{"compound": "amorphous In-Zn oxide (In:Zn = 2:1)", "system": "In atom (bonded to 5 O; 2.66 Å from the defect) at interstitial H (charge +1; as a hydroxyl; nearest metals Zn at 2.5 Å, In at 2.6 Å, In at 2.7 Å, In at 3.1 Å and Zn at 3.1 Å)", "method": "HSE06 on r2SCAN geometries", "remark": "such values missed their lab check, which had only other elements; a learned potential made the glass; includes a lasting rearrangement of the glass", "¹¹⁵In C_Q [MHz]": 224}
{"compound": "In-Zn-O in the amorphous phase (In:Zn at. ratio 5:1)", "system": "In atom (bonded to 5 O and 1 H; to 6 O without the defect; 2.20 Å from the defect) at an O vacancy holding one H (charge +1; as H on metal; the missing O was bonded to 3 In; nearest metals In at 2.0 Å, In at 2.3 Å, In at 2.3 Å, Zn at 3.0 Å and In at 3.4 Å)", "method": "r2SCAN", "remark": "such values missed their lab check, which had only other elements; a learned potential made the glass", "¹¹⁵In C_Q [MHz]": -328, "quadrupolar asymmetry": 0.28}
{"compound": "In-Ga-O in the amorphous phase (In:Ga at. ratio 2:1)", "system": "In atom (bonded to 6 O; 3.73 Å from the defect) at an O vacancy holding one H (charge +1; as H on metal; the missing O was bonded to 4 In; nearest metals In at 2.0 Å, In at 2.3 Å, In at 2.4 Å, In at 2.5 Å and In at 3.3 Å)", "method": "LAK on r2SCAN geometries", "remark": "such values missed their lab check, which had only other elements; a learned potential made the glass; includes a lasting rearrangement of the glass", "¹¹⁵In C_Q [MHz]": 133}
{"compound": "non-crystalline In–Ga–Zn oxide with [In]:[Ga]:[Zn] = 2:3:1", "system": "In atom (bonded to 5 O; to 6 O without the defect; 2.35 Å from the defect) at an O vacancy holding one H (charge -1; as H on metal; the missing O was bonded to 3 In and 1 Ga; nearest metals Ga at 2.0 Å, In at 2.3 Å, In at 2.3 Å, In at 2.4 Å and Ga at 2.8 Å)", "method": "r2SCAN", "remark": "such values missed their lab check, which had only other elements; a learned potential made the glass; it may ionize in a larger cell; metals trap two of the electrons, and in HSE06 such forms are almost never as stable as charge +1; includes a lasting rearrangement of the glass", "¹¹⁵In C_Q [MHz]": -321, "quadrupolar asymmetry": 0.78}